Calculated properties

GaAlSeS (P3m1), -3% biaxial strain in the (0001) plane, other dimensions held by MS0 -> computed band gap 1.76 eV
tialite (aluminum titanate) by HSE06 -> computed band gap 4.75 eV
monoclinic GeNa₂PbSe₄ (Cm) by HSE06 -> computed band gap 2.17 eV
bixbyite indium oxide (Ia3̄) by DD-RSH-CAM -> computed band gap 3.72 eV; vs lab value: band gap 2.7 eV